First-principles data

r2SCAN+rVV10 predicts that ZnEt2 adsorbed on fluorinated bixbyite In2O3(111), with 10.1 F per nm² (coverage 0.56 per nm², intact) (remark: the gap nearly closes, so it's sensitive to the cell and method; one of several forms of this termination; at best metastable, as a reacted form is lower in r2SCAN+rVV10) has a min. d(Zn–O), adsorbate Zn to surface O of 2.08 angstrom, a min. d(Zn–F), adsorbate Zn to surface F of 1.98 angstrom, a maximum adsorption-induced Zn–C bond length change of 0.210 angstrom and a largest-magnitude change in C-C bond length on adsorption (signed) of -0.041 angstrom.